{"compound": "OH- and H-passivated Si(100)-2×1 (one of each per dimer, OH lining one side of the row and H the other)", "system": "surface Si atom (bonded to O and 2 Si, and to F of the adsorbate; 1.5 Å below the adsorbate-free surface's top heavy atom) beside reacted SF6 (split into F4S (with no bond to the surface) and 2 × F (on Si)), adsorbed at an areal density of 0.85/nm²", "method": "PBEsol ΔSCF on r2SCAN+rVV10 geometries", "remark": "its lab check passed, but had no case like this; other products may be lower", "core-level Si 2p3/2 binding energy (from the vacuum level of the adsorbate-free surface, calibrated to one measured line) [eV]": 105.43, "core-level Si 2p3/2 binding-energy shift (relative to the substrate's own line) [eV]": 1.72}
{"compound": "adsorbate-free CoSi2(111) cut to expose an intact Si-Co-Si sandwich layer", "system": "surface Si atom (bonded to 3 Co and Si, and to N of the adsorbate; 0.1 Å above the adsorbate-free surface's top heavy atom) beside intact adsorbed N2O, adsorbed at an areal density of 0.91/nm²", "method": "r2SCAN ΔSCF on r2SCAN+rVV10 geometries", "remark": "its lab check passed, but had no case like this; at best metastable, as a reacted form is lower", "core-level Si 2p3/2 binding energy (from the Fermi level, calibrated to one measured line) [eV]": 99.51, "core-level Si 2p3/2 binding-energy shift (relative to the substrate's own line) [eV]": 0.12, "initial-state part of the Si 2p3/2 shift (relative to the substrate's own line) [eV]": 0.16, "final-state (screening) part of the Si 2p3/2 shift (relative to the substrate's own line) [eV]": -0.04}
{"compound": "clean β-Si3N4(10-10) slab", "system": "surface Si atom (bonded to 3 N, and to Cl of the adsorbate; 0.4 Å above the adsorbate-free surface's top heavy atom) beside reacted AlMe2Cl (split into CH3Al (on N), CH3 (on Si) and Cl (on Si)), adsorbed at an areal density of 0.76/nm²", "method": "PBEsol ΔSCF on r2SCAN+rVV10 geometries", "remark": "its lab check passed, but had no case like this; other products may be lower", "core-level Si 2p3/2 binding energy (from the vacuum level of the adsorbate-free surface, calibrated to one measured line) [eV]": 108.18, "core-level Si 2p3/2 binding-energy shift (relative to the substrate's own line) [eV]": 0.91}
{"compound": "amorphous SiO2 with 4.1 OH per nm²", "system": "surface Si atom (bonded to 3 O, and to O of the adsorbate; 1.2 Å below the adsorbate-free surface's top heavy atom) beside reacted MeCHO (inserted into a surface Si-O bond), coverage 0.69 per nm²", "method": "HSE06 ΔSCF on r2SCAN+rVV10 geometries", "remark": "its lab check passed, but had no case like this; one small patch, and a learned potential made the glass; the surface is metastable, as it has a lower form; other products may be lower", "core-level Si 2p3/2 binding energy (from the vacuum level of the adsorbate-free surface, calibrated to one measured line) [eV]": 108.81, "core-level Si 2p3/2 binding-energy shift (relative to the substrate's own line) [eV]": -0.10}
{"compound": "bare NiSi (010) substrate (Pnma axes, b < a, c)", "system": "surface Si atom (bonded to 4 Ni and Si, and to F of the adsorbate; 0.1 Å above the adsorbate-free surface's top heavy atom; one of 2 alike) beside reacted XeF2 (split into Xe (on Ni) and 2 × F (on Si)), adsorbed at an areal density of 0.89/nm²", "method": "PBEsol ΔSCF on r2SCAN+rVV10 geometries", "remark": "its lab check passed, but had no case like this; the thin slab distorts; the surface is metastable, as it has a lower form; other products may be lower", "core-level Si 2p3/2 binding energy (from the Fermi level, calibrated to one measured line) [eV]": 100.21, "core-level Si 2p3/2 binding-energy shift (relative to the substrate's own line) [eV]": 0.44}
{"compound": "clean Ru(0001)", "system": "Si atom (in H3NSi3; bonded to H and N, and to 2 Ru of the surface; one of 2 alike) of reacted trisilylamine (split into H6NSi3 (on Ru) and 3 × H (on Ru)), adsorbed at an areal density of 0.99/nm²", "method": "PBEsol ΔSCF on r2SCAN+rVV10 geometries", "remark": "its lab check passed, but had no case like this; other products may be lower", "core-level Si 2p3/2 binding energy (from the Fermi level, calibrated to one measured line) [eV]": 100.01}
{"compound": "bare (001) surface of C54-TiSi2", "system": "surface Si atom (bonded to 2 Si and 4 Ti, and to B of the adsorbate; 0.1 Å above the adsorbate-free surface's top heavy atom) beside reacted B2H6 (rearranged), adsorbed at an areal density of 0.64/nm²", "method": "RPBE ΔSCF on r2SCAN+rVV10 geometries", "remark": "its lab check passed, but had no case like this; the thin slab distorts; the surface is metastable, as it has a lower form; other products may be lower", "core-level Si 2p3/2 binding energy (from the Fermi level, calibrated to one measured line) [eV]": 99.09, "core-level Si 2p3/2 binding-energy shift (relative to the substrate's own line) [eV]": 0.02}
{"compound": "Si0.5Ge0.5(100)-(2×1) with the dangling bond of every dimer atom saturated by one H", "system": "surface Si atom (bonded to 2 Si and Ge, and to O of the adsorbate; 1.3 Å below the adsorbate-free surface's top heavy atom) beside reacted RuO4 (split into O3Ru (on Ge and Si) and O (on Si)), adsorbed at an areal density of 0.82/nm²", "method": "PBEsol ΔSCF on r2SCAN+rVV10 geometries", "remark": "its lab check passed, but had no case like this; one random arrangement of the alloy; other products may be lower", "core-level Si 2p3/2 binding energy (from the vacuum level of the adsorbate-free surface, calibrated to one measured line) [eV]": 104.81, "core-level Si 2p3/2 binding-energy shift (relative to the substrate's own line) [eV]": 0.72}
{"compound": "amorphous Al2O3 with a surface fluorine density of 7.2 nm⁻²", "system": "Si atom (bonded to 2 H and 2 Cl) of intact adsorbed SiH2Cl2, adsorbed at an areal density of 0.90/nm²", "method": "PBEsol ΔSCF on r2SCAN+rVV10 geometries", "remark": "its lab check passed, but had no case like this; one small patch, and a learned potential made the glass; the surface is metastable, as it has a lower form", "core-level Si 2p3/2 binding energy (from the vacuum level of the adsorbate-free surface, calibrated to one measured line) [eV]": 108.75}
{"compound": "clean (100)-oriented TiN surface", "system": "Si atom (in C3H9Si; bonded to 3 C, and to N of the surface) of the adsorbed product of the step SiMe3Cl → SiMe3* + Cl*, adsorbed at an areal density of 0.86/nm²", "method": "PBEsol ΔSCF on r2SCAN+rVV10 geometries", "remark": "its lab check passed, but had no case like this; the product may have lower forms", "core-level Si 2p3/2 binding energy (from the Fermi level, calibrated to one measured line) [eV]": 101.44}